Simulation summary

1. gaseous InBr3(C2H4), name: tribromo(ethylene)indium: ωB97M-V//ωB97X-D3(BJ) C 2p share of the extra electron's orbital in the relaxed anion 75 %, Br 4p share of the extra electron's orbital in the relaxed anion 9 %, In 5s share of the extra electron's orbital in the relaxed anion 7 %, root-mean-square radius of the extra electron's orbital in the relaxed anion 2.0 Å
2. gaseous Ir(acac)(cod), name: (acetylacetonato)(1,5-cyclooctadiene)iridium: ωB97M-V//ωB97X-D3(BJ) C 2p share of the extra electron's orbital in the relaxed anion 62 %, O 2p share of the extra electron's orbital in the relaxed anion 23 %, H 1s share of the extra electron's orbital in the relaxed anion 9 %, share of the extra electron's orbital in the relaxed anion that lies outside the free atoms' occupied shells 6 %, root-mean-square radius of the extra electron's orbital in the relaxed anion 2.2 Å
3. gaseous GeCl2(py), name: dichloro(pyridine)germanium: ωB97M-V//ωB97X-D3(BJ) C 2p share of the extra electron's orbital in the relaxed anion 73 %, N 2p share of the extra electron's orbital in the relaxed anion 22 %, root-mean-square radius of the extra electron's orbital in the relaxed anion 2.0 Å
4. gaseous GeCl2(CO), name: carbonyldichlorogermanium: ωB97M-V//ωB97X-D3(BJ) C 2p share of the extra electron's orbital in the relaxed anion 36 %, Ge 4p share of the extra electron's orbital in the relaxed anion 27 %, O 2p share of the extra electron's orbital in the relaxed anion 19 %, C 2s share of the extra electron's orbital in the relaxed anion 4 %, Cl 3p share of the extra electron's orbital in the relaxed anion 4 %, share of the extra electron's orbital in the relaxed anion that lies outside the free atoms' occupied shells 8 %
5. gaseous InH3(C2H4), name: (ethylene)trihydridoindium: ωB97M-V//ωB97X-D3(BJ) C 2p share of the extra electron's orbital in the relaxed anion 78 %, In 5p share of the extra electron's orbital in the relaxed anion 8 %, H 1s share of the extra electron's orbital in the relaxed anion 7 %, root-mean-square radius of the extra electron's orbital in the relaxed anion 2.0 Å